1. Rh5Pt3 [P4/mmm], (110) surface plane, 5.7 Å film: HSE06 calculated band gap 0.00 eV
2. Rb2CdF2Cl2 [I4/mmm], (100) surface plane, 9.1 Å film: HSE06 mean distance to the nearest neighbour 2.506 Å, distance between the film's outermost nuclei 7.366 Å, shortest distance between two atoms 2.232 Å